Calculated properties

bare TiN(100) surface, surface Ti atom (bonded to 5 N, and to Cl of the adsorbate; 0.1 Å below the adsorbate-free surface's top heavy atom; one of 3 alike) beside the adsorbed product of the step AlCl3 → AlCl2* + Cl*, θ = 0.86 nm⁻²
functional: r2SCAN ΔSCF on r2SCAN+rVV10 geometries
remark: its lab check passed, but had no case like this; its calibration, in a metal, may not carry over; the product may have lower forms
Ti 2p3/2 core-level binding energy (CLBE, Fermi-level reference, aligned to one measured peak): 454.90 eV